DFT results

formula & case & method & remark & result \\
\hline
gaseous MoHF3⁻ & quartet, anion of: trifluorohydridomolybdenum & B2GP-PLYP-D3(BJ)//ωB97X-D3(BJ) & - & electronic energy of the doublet relative to the quartet 0.40 eV \\
gaseous Ta(OEt)⁻ & quartet, anion of: ethoxotantalum & ωB97M-V//ωB97X-D3(BJ) & the doublet is spin-contaminated, so the true gap may differ much & electronic energy of the doublet relative to the quartet 0.46 eV \\
gaseous Mo(iPrCp)H⁺ & quartet, cation of: hydrido(isopropylcyclopentadienyl)molybdenum & ωB97M-V//ωB97X-D3(BJ) & a ground state's spin is unsure & electronic energy of the doublet relative to the quartet 0.13 eV \\
gaseous TiBr2⁻ & quartet, anion of: titanium dibromide & r²SCAN-D4//ωB97X-D3(BJ) & a ground state's spin is unsure & electronic energy of the doublet relative to the quartet 0.27 eV \\
gaseous FeH(CO)2 & name: dicarbonylhydridoiron & ωB97M-V//ωB97X-D3(BJ) & a ground state's spin is unsure & electronic energy of the doublet relative to the quartet 0.27 eV \\
gaseous Nb(O)H⁻ & quartet, anion of: hydridooxoniobium & PBE0-D3(BJ)//ωB97X-D3(BJ) & the doublet is spin-contaminated, so the true gap may differ much; a ground state's spin is unsure & electronic energy of the doublet relative to the quartet 0.14 eV \\
gaseous WCl3(NH2)⁻ & quartet, anion of: amidotrichlorotungsten & B2GP-PLYP-D3(BJ)//ωB97X-D3(BJ) & the doublet is spin-contaminated, so the true gap may differ much & electronic energy of the doublet relative to the quartet 0.25 eV \\
gaseous Ir(NH2)⁺ & quartet, cation of: amidoiridium & PBE0-D3(BJ)//ωB97X-D3(BJ) & the doublet is spin-contaminated, so the true gap may differ much & electronic energy of the doublet relative to the quartet 0.25 eV \\
gaseous Rh(C5Me5)⁻ & quartet, anion of: (pentamethylcyclopentadienyl)rhodium & ωB97M-V//ωB97X-D3(BJ) & the doublet is spin-contaminated, so the true gap may differ much & electronic energy of the doublet relative to the quartet 0.26 eV \\
gaseous TaCl⁺ & quartet, cation of: tantalum monochloride & B2GP-PLYP-D3(BJ)//ωB97X-D3(BJ) & the doublet is spin-contaminated, so the true gap may differ much & electronic energy of the doublet relative to the quartet 0.31 eV \\
gaseous RhO(OH)⁻ & quartet, anion of: hydroxooxorhodium & PBE0-D3(BJ)//ωB97X-D3(BJ) & the doublet is spin-contaminated, so the true gap may differ much & electronic energy of the doublet relative to the quartet 0.23 eV \\
gaseous CoOBr2 & name: dibromooxocobalt & r²SCAN-D4//ωB97X-D3(BJ) & the doublet is spin-contaminated, so the true gap may differ much & electronic energy of the doublet relative to the quartet 0.72 eV \\
gaseous PtBr4⁺ & quartet, cation of: platinum tetrabromide & r²SCAN-D4//ωB97X-D3(BJ) & a ground state's spin is unsure & electronic energy of the doublet relative to the quartet 0.65 eV \\
gaseous Fe(CO)3(N2)⁺ & quartet, cation of: tricarbonyl(dinitrogen)iron & B2GP-PLYP-D3(BJ)//ωB97X-D3(BJ) & a ground state's spin is unsure & electronic energy of the doublet relative to the quartet -0.03 eV \\
gaseous TaF2 & name: tantalum difluoride & ωB97M-V//ωB97X-D3(BJ) & the doublet is spin-contaminated, so the true gap may differ much; a ground state's spin is unsure & electronic energy of the doublet relative to the quartet -0.05 eV \\
gaseous RhF6 & name: rhodium hexafluoride & ωB97M-V//ωB97X-D3(BJ) & the doublet is spin-contaminated, so the true gap may differ much & electronic energy of the doublet relative to the quartet 0.48 eV \\
gaseous MoSF2⁻ & quartet, anion of: difluorosulfidomolybdenum & r²SCAN-D4//ωB97X-D3(BJ) & - & electronic energy of the doublet relative to the quartet 0.26 eV \\
gaseous MoCl(CO)2 & name: dicarbonylchloromolybdenum & PBE0-D3(BJ)//ωB97X-D3(BJ) & a ground state's spin is unsure & electronic energy of the doublet relative to the quartet 0.12 eV \\
gaseous RuF(CO) & name: carbonylfluororuthenium & PBE0-D3(BJ)//ωB97X-D3(BJ) & the doublet is spin-contaminated, so the true gap may differ much & electronic energy of the doublet relative to the quartet 0.39 eV \\
gaseous FeCpCl(CO)⁺ & quartet, cation of: carbonylchloro(cyclopentadienyl)iron & ωB97M-V//ωB97X-D3(BJ) & - & electronic energy of the doublet relative to the quartet 0.26 eV; electronic energy of the sextet relative to the quartet 0.59 eV \\
gaseous Ta(OMe)⁺ & quartet, cation of: methoxotantalum & r²SCAN-D4//ωB97X-D3(BJ) & the doublet is spin-contaminated, so the true gap may differ much; a ground state's spin is unsure & electronic energy of the doublet relative to the quartet 0.17 eV \\
gaseous RuS2⁻ & quartet, anion of: ruthenium disulfide & PBE0-D3(BJ)//ωB97X-D3(BJ) & a ground state's spin is unsure & electronic energy of the doublet relative to the quartet 0.20 eV \\
gaseous WHCl3⁻ & quartet, anion of: trichlorohydridotungsten & r²SCAN-D4//ωB97X-D3(BJ) & the doublet is spin-contaminated, so the true gap may differ much & electronic energy of the doublet relative to the quartet 0.38 eV \\
gaseous MoH2F2⁻ & quartet, anion of: difluorodihydridomolybdenum & ωB97M-V//ωB97X-D3(BJ) & a ground state's spin is unsure & electronic energy of the doublet relative to the quartet 0.06 eV \\
gaseous WCp(NO)⁻ & quartet, anion of: (cyclopentadienyl)(nitrosyl)tungsten & PBE0-D3(BJ)//ωB97X-D3(BJ) & - & electronic energy of the doublet relative to the quartet 0.26 eV \\
gaseous TaH2F⁻ & quartet, anion of: fluorodihydridotantalum & B2GP-PLYP-D3(BJ)//ωB97X-D3(BJ) & the doublet is spin-contaminated, so the true gap may differ much; a ground state's spin is unsure & electronic energy of the doublet relative to the quartet 0.05 eV \\
gaseous MoF2(NH2) & name: amidodifluoromolybdenum & B2GP-PLYP-D3(BJ)//ωB97X-D3(BJ) & the doublet is spin-contaminated, so the true gap may differ much & electronic energy of the doublet relative to the quartet 0.60 eV \\
gaseous Ru(C2H4)⁺ & quartet, cation of: (ethylene)ruthenium & r²SCAN-D4//ωB97X-D3(BJ) & the doublet is spin-contaminated, so the true gap may differ much & electronic energy of the doublet relative to the quartet 0.51 eV \\
gaseous MoF(OH)⁺ & quartet, cation of: fluoro(hydroxo)molybdenum & ωB97M-V//ωB97X-D3(BJ) & the doublet is spin-contaminated, so the true gap may differ much & electronic energy of the doublet relative to the quartet 0.29 eV \\
gaseous TaI2 & name: tantalum diiodide & B2GP-PLYP-D3(BJ)//ωB97X-D3(BJ) & the doublet is spin-contaminated, so the true gap may differ much; a ground state's spin is unsure & electronic energy of the doublet relative to the quartet 0.19 eV \\
gaseous MoCl3(OtBu)⁻ & quartet, anion of: (tert-butoxo)trichloromolybdenum & B2GP-PLYP-D3(BJ)//ωB97X-D3(BJ) & the doublet is spin-contaminated, so the true gap may differ much & electronic energy of the doublet relative to the quartet 0.49 eV \\
gaseous CoF(CO)3⁺ & quartet, cation of: tricarbonylfluorocobalt & r²SCAN-D4//ωB97X-D3(BJ) & a ground state's spin is unsure & electronic energy of the doublet relative to the quartet -0.09 eV \\